When the (010) surface of Y2IrNi (P21/m) (4.1 Å film) is calculated with r2SCAN, the work function is 3.24 eV. When the (001) face of Co1 Ru5 Sc6 (Immm) (20.0 Å thick film) is calculated with HISS, the work function is 4.13 eV. We ran PBEsol on Ag1 Cu2 Ni1 (R3m) and found that its formation energy is 0.14 eV per atom. We ran r2SCAN on Ge substituting for Nb in cubic perovskite BaNbO3 (Pm-3m) (1 in 8) (remark: doubtful) and found that its substitution energy is 4.37 eV. When Ta replacing Cu (Ta_Cu) in C16 Al2Cu (doped with 25% tantalum) is calculated with PBEsol, the density of states within about 0.4 eV of the Fermi level is 0.415 states/eV per atom. When a sheet of PuI3 (Cmcm) (1 layer) is calculated with rVV10, the cleavage energy is 0.31 J/m². We ran HSE06 on a neutral Se-on-Te antisite (Se_Te) (site 2 of 4) in Cd6 Se3 Te4 Zn1 (P1) (relative to the pure elements, supercell of 28 atoms) (remark: doubtful: it includes the strain energy of another functional's geometry) and found that its formation energy is -0.38 eV. We ran r2SCAN on chalcopyrite silver aluminium diselenide and found that its lattice constant a is 5.999 Å and its lattice constant c is 10.92 Å. In the lab, it shows a = 5.968, c = 10.77 Å (chalcopyrite, 298 K). When the (100) face of C3 Ti2 V1 (I4/mmm) (6.0 Å thick film) is calculated with HSE06, the density of states within about 0.2 eV of the Fermi level is 0.384 states/eV per atom. When CsMoO3 (P21/m) is calculated with HSE06, the largest spin moment on one atom is 0.910 μB. We ran r2SCAN on Ge replacing Ga (Ge_Ga) (5-fold site) in Ga3 La2 Pt4 Si1 (C222) (1/9 substitution) and found that its lattice constant a is 5.952 Å, its lattice constant b is 6.352 Å, its lattice constant c is 10.16 Å, its mean distance from the doped site to its 5 nearest neighbours is 2.531 Å and its change in volume per atom is -0.161 %. When the (010) surface of Cd2Hg2ZnS5 (Cm) (6.1 Å film) is calculated with HSE06, the calculated smallest direct gap is 2.348 eV. We ran HSE06 on Cu5 Ge1 (C2/m) and found that its density of states within about 0.4 eV of the Fermi level is 0.227 states/eV per atom. When the (100) face of Al4 Mo1 (I4/m) (13.1 Å thick film) is calculated with HSE06, the calculated band gap is 0.00 eV. When BaMg2Ag2Ga2 (R-3m) is calculated with r2SCAN, the formation energy is -0.29 eV per atom. When Sb replacing Ru (Sb_Ru) in Ba3 Na1 O9 Ru2 (P6_3/mmc) (1/4 substitution) is calculated with r2SCAN (remark: not the ground state), the calculated widest gap near the Fermi level is 0.585 eV and the calculated gap between filled and empty levels is 0.000 eV.